DFT results

orthorhombic RbKAlF5 [#47]
functional: vdW-DF3-opt2
electron effective mass: 0.63 m_e